Calculated properties

According to DFT-r2SCAN, Sr4SnO6 (space group R-3c) has a high-frequency relative permittivity of 3.63, a vibrational part of the static dielectric constant of 11.5, a refraction index of 1.90, a birefringence of 0.037, a reflectance in the transparent region below the gap of 0.097 and an optical polarizability of 19.0 Å³ per formula unit.
At the r²SCAN and r²SCAN+rVV10 level, the magnesium zinc selenide MgZnSe<sub>2</sub> (space group Pnma, no. 62) shows a static dielectric constant κ of 7.
According to DFT-r2SCAN, the yttrium scandium sulfide Y<sub>3</sub>ScS<sub>6</sub> (space group P2<sub>1</sub>/m, no. 11) (temperature: 300 K) has a median free path ℓ of the phonons that carry heat of 31 nm, a median group velocity of heat-carrying phonons of 2.9 km/s and a median relaxation time τ of the heat carriers of 11 ps.
At the r²SCAN+rVV10 level, the zinc gallium aluminum telluride ZnGaAlTe<sub>4</sub> (space group I-4, no. 82) (temperature: 600 K) shows a lattice contribution to the thermal conductivity parallel to a of 2.5 W/(m·K), a κ<sub>L</sub> along b of 2.5 W/(m·K) and a phonon thermal conductivity parallel to c of 2.8 W/(m·K).
According to DFT-r2SCAN, ferroelectric RbH<sub>2</sub>PO<sub>4</sub> (space group Fdd2, no. 43) (temperature: 300 K) has a lattice contribution to the thermal conductivity parallel to a of 1.9 W/(m·K), a κ<sub>L</sub> along b of 1.6 W/(m·K) and a phonon thermal conductivity parallel to c of 1.5 W/(m·K).
At the DFT-r2SCAN level, the Sc-Nb-Co-Bi compound ScNbCo<sub>2</sub>Bi<sub>2</sub> (space group Pmn2<sub>1</sub>, no. 31) (temperature: 600 K) shows a lattice thermal conductivity κ<sub>L</sub> of 5.2 W/(m·K), an isotopically pure κ<sub>ph</sub> of 5.2 W/(m·K), a lattice thermal conductivity κ<sub>L</sub> for 100 nm grains of 3.7 W/(m·K), a lattice thermal diffusivity of 2.4 mm²/s, a volumetric heat capacity at constant volume of 2.15 MJ/(m³ K) and an anharmonic linewidth/frequency (heat-capacity-weighted, %) of 1.2.
At the r²SCAN and PBEsol+U level, MnV2Se4 (space group C2/m) shows a maximum polar-mode LO frequency ω<sub>LO</sub> of 310 cm⁻¹.
According to DFT-r2SCAN, GeO2 (space group C2) has a 46 component of the elastic stiffness tensor in Voigt notation of 5.1 GPa.
At the DFT-r2SCAN level, BaSiF6 (space group R-3m) shows a Δa/a<sub>0</sub> in percent at a ΔV/V<sub>0</sub> of 1% of 0.35 and an axial strain ε<sub>c</sub> (%) at a volume strain of 1% of 0.30.
According to DFT-r2SCAN, C14 Laves phase CsNa<sub>2</sub> has a maximum phonon energy of 13 meV.
At the DFT-r2SCAN level, the bismuth scandium fluoride BiScF<sub>6</sub> (space group R-3, no. 148) (remark: without LO-TO splitting) shows a maximum zone-center phonon frequency (no LO-TO splitting) of 576 cm⁻¹.
At the DFT-r2SCAN level, the strontium calcium nitride SrCa<sub>2</sub>N<sub>2</sub> (space group P-3m1, no. 164) shows a specific heat at constant volume at 298 K of 0.559 J/g·K.
According to HSE06 with spin–orbit coupling, holes in indium tin fluoride InSnF<sub>3</sub> (space group Cm, no. 8) has a S at carrier concentration 1e+18 cm⁻³ and T = 300 K of 474 uV/K, a S at carrier concentration 1e+19 cm⁻³ and T = 300 K of 279 uV/K, a S at carrier concentration 1e+20 cm⁻³ and T = 300 K of 109 uV/K and a S at carrier concentration 1e+21 cm⁻³ and T = 300 K of 28 uV/K.
According to DFT-r2SCAN, LaHfSbO<sub>6</sub> (space group P312, no. 149) (temperature: 300 K) has a 50% thermal conductivity accumulation frequency of 58 cm⁻¹ and a 90% thermal conductivity accumulation frequency of 161 cm⁻¹.
At the DFT-HSE06 level, MgIrF6 (space group R-3) shows a high-frequency relative permittivity of 2.40, a refraction index of 1.55, a birefringence of 0.012, a reflectance in the transparent region below the gap of 0.046 and an optical polarizability of 7.55 Å³ per formula unit.
At the r²SCAN+rVV10 level, the vanadium fluoride VF<sub>5</sub> (space group Pnma, no. 62) shows a specific heat at constant volume at 298 K of 0.794 J/g·K.